Compound; Symmetry; Theory; Result
GaAl3N4; P-43m; PBEsol; "lowest Γ-point phonon frequency excluding acoustic modes (imaginary reported as negative) 242.7 cm-1; ε_∞ (isotropic average) 4.904"
ZnMn3Te4; P-3m1; PET-OMat-S (machine-learned potential); lowest Γ-point phonon frequency excluding acoustic modes (imaginary reported as negative) 41.08 cm-1